Calculated properties

| formula | space group | case | method | remark | result |
|---|---|---|---|---|---|
| monoclinic HfTiZr₂S₈ | C2 | - | r²SCAN | doubtful: it includes the strain energy of another functional's geometry | enthalpy of formation -1.72 eV/atom |
| tetragonal UCuAs₂ | P4/nmm | +1.5% biaxial strain in the (001) plane, other dimensions held | HSE06 | doubtful: differences from other cells or methods may come from unequal k-meshes, smearings or other settings | max. atomic spin moment m_s 2.038 Bohr magnetons |
| orthorhombic Co₃Si | Pmmn | - | PET-OMat-S (machine-learned potential) | - | volume 10.7 Å^3/atom |
| triclinic C₈H₈OSe₂ | P-1 | - | rVV10 | - | bulk elastic modulus 14 GPa |
| tetragonal ScBiTe | P4/nmm | - | HSE06 | - | polycrystalline shear modulus in the Voigt-Reuss-Hill approximation 28.25 GPa; Young's modulus (Voigt–Reuss–Hill average) 73.98 GPa; C11 107.2 GPa; C12 70.16 GPa; C13 27.69 GPa; C33 120.0 GPa |
| monoclinic SnGe₃S₂TeSe | Cm | at 1.5 GPa | HSE06 | - | calculated VBM–CBM gap 0.16 eV |
| tetragonal Co₄Rh | I4/m | - | vdW-DF2 | - | volume 12.6 Å^3/atom |
| A15 V₃Co | - | -1% biaxial strain in the (110) plane | r²SCAN+rVV10 | - | density of electronic states g(E) within roughly 0.2 eV on either side of the Fermi level 0.635 states/eV per atom; E_strain 3.277 meV per atom; mean in-plane normal stress in the tension-positive convention -4.363 GPa |